First-principles data

We ran r²SCAN+D3(BJ)-ATM on Ge substituting for B in Ca3BSbO3 (P63/mmc) (1 in 6) and found that its ΔE_sub is 4.23 eV.
When lithium at the magnesium position (6-fold site) in PdMg2O4 (Imma) (1/16 substitution) is calculated with SevenNet-l3i5 (machine-learned potential), the ΔE_sub is 2.94 eV.
When WFe5Al4 (P4/mmm) is calculated with r2SCAN (remark: doubtful: it relaxed to a cell whose proportions differ from the given one's by over 8%), the lowest zone-center optical phonon frequency (negative if imaginary) is 56.14 cm⁻¹.
We ran HSE06 on Sn4Ag(101) surface (P4/nbm) (slab thickness = 8.8 Å) (remark: doubtful) and found that its electronic density of states near the Fermi level (within about 0.2 eV) is 0.304 states/eV per atom.
We ran LDA on Zn2MgSSe2(11-20) surface (P3m1) (slab thickness = 6.0 Å) and found that its electron affinity χ is 3.92 eV.
We ran HSE06+D3 on a sheet of Bi2Sb4SeTe8 (Cm) (2 layers) and found that its average nearest-neighbour interatomic distance is 2.970 Å, its thickness d from the bottommost to the topmost atom is 17.80 Å and its mean interlayer distance is 10.34 Å.
When a neutral bismuth-on-nickel antisite defect (site 3 of 3) in Bi8Ni3Y4 (P-4m2) (periodic cell with 30 atoms) is calculated with LDA (remark: doubtful), the electronic density of states near the Fermi level (within about 0.4 eV) is 0.516 states/eV per atom.
When the (10-10) surface of Ga3N2P (P31m) (15.3 Å film) is calculated with GAM (remark: doubtful: it includes the strain energy of another functional's geometry), the E_surf is 0.35 J/m².
We ran mBEEF on AgScTe2(11-20) surface (R3m) (slab thickness = 8.4 Å) and found that its computed VBM–CBM gap is 1.32 eV.
When Bi substituting for Sc in CrB-type ScSi (Cmcm) (7.14% Bi) is calculated with HSE06, the electronic density of states near the Fermi level (within about 0.4 eV) is 0.384 states/eV per atom.
When Ga5Sc4Ca(110) surface (P4/mmm) (slab thickness = 9.5 Å) is calculated with r²SCAN+D3(BJ)-ATM+SOC, the E_surf is 1.23 J/m².
We ran PET-MAD-S 1.6 (machine-learned potential) on the neutral boron interstitial in SnAuPt6 (P4/mmm) (relative to the pure elements, supercell of 32 atoms) and found that its E_f is -0.84 eV.